## Ga8TeSe5S2 in P1, Cd substituting for Ga (site 6 of 8), 1 in 16
LDA results
remark: doubtful: the moment doesn't fit the electron count, so bands are partly filled on this k-mesh
net spin moment of the cell: 0.511 μB
largest spin moment on one atom: 0.029 μB

## rubidium scandium indium chloride (RbScIn2Cl6) in R3, neutral In vacancy defect (site 1 of 2), 30-atom supercell
PBEsol results
remark: doubtful
net spin moment of the cell: 1 μB
largest spin moment on one atom: 0.341 μB

## MgMnC2O6 in R-3, N substituting for O, site fraction 1/18
r2SCAN+rVV10 results
net spin moment of the cell: 14 μB
largest spin moment on one atom: 4.427 μB

## PbZnTe2, neutral Zn vacancy in a sheet, 36-atom cell
HISS results
remark: doubtful
net spin moment of the cell: 0.000 μB

## barium nickel oxide (Ba3NiO4) in R-3c, F substituting for O (next to 6 Ba), site fraction 1/16
AM05 results
net spin moment of the cell: 7 μB
largest spin moment on one atom: 1.200 μB

## Ba2TiO4 in P21/c, Lu substituting for Ti, 1 in 4
PBEsol+U results
net spin moment of the cell: 0.999 μB
largest spin moment on one atom: 0.418 μB

## TaFePt14 in P4/mmm, neutral Pt vacancy (site 1 of 5), 32-atom cell
HSE06 results
net spin moment of the cell: 15.3 μB
largest spin moment on one atom: 3.850 μB

## clinohedrite (CaH2ZnSiO5), neutral H vacancy defect (site 2 of 2), 40-atom supercell
PBEsol results
net spin moment of the cell: 1 μB
largest spin moment on one atom: 0.246 μB

## strontium manganese antimonide (SrMn2Sb2) in P-3m1, Ge substituting for Sb, site fraction 1/12
HSE06 results
remark: doubtful
net spin moment of the cell: 0.000 μB
largest spin moment on one atom: 4.400 μB

## In2Al5P3As4 in P1, neutral In vacancy (next to 1 As and 3 P), 42-atom cell
r2SCAN results
net spin moment of the cell: 1.013 μB
largest spin moment on one atom: 0.256 μB

## lead tin sulfide (PbSnS2) in R-3m, neutral Pb-on-S antisite (next to 6 Pb), 32-atom supercell
r2SCAN results
remark: doubtful
net spin moment of the cell: 0.415 μB
largest spin moment on one atom: 0.055 μB

## molybdenum trioxide-II, Co substituting for Mo, site fraction 1/8
r2SCAN+rVV10 results
net spin moment of the cell: 3 μB
largest spin moment on one atom: 1.012 μB

## MnC4N6 (manganese dicyanamide) in P4_2/mnm, O substituting for N (next to 1 C), site fraction 1/24
HSE06 results
remark: not the ground state; doubtful: the run may have ended in a false, metastable or unconverged electronic or spin state
net spin moment of the cell: 21 μB

## MgC2 (magnesium acetylide) in P4_2/mnm, Ta substituting for Mg, site fraction 1/16
mTASK results
net spin moment of the cell: 0.986 μB
largest spin moment on one atom: 0.638 μB

## GeS2 (germanium disulfide) in I-42d, Pt substituting for Ge, site fraction 1/10
SOGGA results
net spin moment of the cell: 1.999 μB
largest spin moment on one atom: 0.573 μB

## hexagonal zinc selenide, Zr substituting for Zn, site fraction 1/24
r2SCAN results
remark: doubtful: the moment doesn't fit the electron count, so bands are partly filled on this k-mesh
net spin moment of the cell: 1.75 μB
largest spin moment on one atom: 1.002 μB